With r²SCAN, we obtain for a Ta-on-Hf substitution (Ta_Hf) in HfTiNi2Ge4 (No. 99) (1 in 4) a lattice parameter a of 3.726 Å, a lattice parameter c of 8.634 Å, an average distance from the dopant site to its 12 nearest neighbors of 2.840 Å and a ΔV_atom/V_atom of -1.014 %.

Calculations on In3GaAl2P6 (No. 6) with r²SCAN yield a lattice parameter a of 5.681 Å, a lattice parameter b of 4.010 Å and a lattice parameter c of 12.05 Å.

Calculations on Hf2Pt3S7Se3 (No. 8) with r2SCAN+D3(BJ) yield a lattice parameter a of 22.52 Å, a lattice parameter b of 3.610 Å, a lattice parameter c of 8.131 Å, a calculated density of 7.232 g/cm3, an average nearest-neighbor distance ⟨dNN⟩ of 2.450 Å and an angle β between the conventional lattice vectors a and c of 102.9 °.

Calculations on Sb substituting for P (site 6 of 6) in In7P6As (Cm) (16.7% Sb) with HSE06 yield a lattice parameter a of 18.54 Å, a lattice parameter b of 4.258 Å, a lattice parameter c of 10.42 Å, an average distance from the dopant site to its 4 nearest neighbors of 2.769 Å and a ΔV_atom/V_atom of 4.549 %.

Calculations on a Ca-on-La substitution (Ca_La) in MgLaPd2Ga (No. 119) (1 in 5) with r²SCAN yield a lattice parameter a of 4.141 Å, a lattice parameter c of 11.83 Å, an average distance from the dopant site to its 8 nearest neighbors of 3.230 Å and a ΔV_atom/V_atom of -0.807 %.

Calculations on a Cu-on-Cd substitution (Cu_Cd) in Mg2Cd2Se3Te (No. 5) (8.33% Cu) with r²SCAN yield a lattice parameter a of 13.66 Å, a lattice parameter b of 6.129 Å, a lattice parameter c of 6.123 Å, an average distance from the dopant site to its 4 nearest neighbors of 2.488 Å and a ΔV_atom/V_atom of -1.268 %.

Calculations on CrIr2Rh (No. 119) with r²SCAN yield a lattice parameter a of 3.794 Å and a lattice parameter c of 7.596 Å.

Calculations on Cd2STe (No. 122) with HSE06 yield a lattice parameter a of 6.228 Å and a lattice parameter c of 12.38 Å.

With r²SCAN, we obtain for Fe substituting for Ti in Ti2Ag (I4/mmm) (1 in 18) a lattice parameter a of 2.902 Å, a lattice parameter c of 12.05 Å, an average distance from the dopant site to its 12 nearest neighbors of 2.846 Å and a ΔV_atom/V_atom of -0.972 %.

Calculations on Mn substituting for Ti in Ba2Ti2O5 (P4/mmm) (1 in 8) with r²SCAN yield a lattice parameter a of 3.995 Å, a lattice parameter c of 8.173 Å, an average distance from the dopant site to its 5 nearest neighbors of 2.126 Å and a ΔV_atom/V_atom of 1.175 %.

Calculations on a (001) slab of HfZr2Rh3 (about 15 Å thick (on the ordered crystal's own axes)) with PBEsol yield a lattice parameter a of 3.240 Å, a lattice parameter b of 4.343 Å, an average nearest-neighbor distance ⟨dNN⟩ of 2.692 Å and a thickness between the outermost atoms of 12.41 Å.

Calculations on a Ge-on-Pt substitution (Ge_Pt) in L12 Pt3Sn (1 in 24) with r²SCAN yield a lattice parameter a of 4.035 Å, an average distance from the dopant site to its 12 nearest neighbors of 2.845 Å and a ΔV_atom/V_atom of 0.721 %.

Calculations on an In-on-Sn substitution (In_Sn) in Ba3LaSn2O9 (No. 164) (1 in 4) with r²SCAN yield a lattice parameter a of 6.056 Å, a lattice parameter c of 7.521 Å, an average distance from the dopant site to its 6 nearest neighbors of 2.125 Å and a ΔV_atom/V_atom of 0.244 %.

With r²SCAN, we obtain for a Sb-on-Bi substitution (Sb_Bi) in K4ZnBi2 (No. 20) (1 in 8) a lattice parameter a of 6.271 Å, a lattice parameter b of 10.53 Å, a lattice parameter c of 17.30 Å, an average distance from the dopant site to its nearest neighbor of 2.479 Å and a ΔV_atom/V_atom of -0.586 %.

Calculations on a Zn-on-Cu substitution (Zn_Cu) in Ag2CuPTe4 (No. 82) (1 in 4) with r²SCAN yield a lattice parameter a of 6.319 Å, a lattice parameter c of 11.67 Å, an average distance from the dopant site to its 4 nearest neighbors of 2.645 Å and a ΔV_atom/V_atom of 1.389 %.

With r²SCAN, we obtain for Sc2Mn2CSi2 (I4/mmm) a lattice parameter a of 3.962 Å, a lattice parameter c of 13.72 Å, a calculated density of 4.131 g/cm3, an average nearest-neighbor distance ⟨dNN⟩ of 2.259 Å and a separation of the closest pair of atoms of 1.981 Å.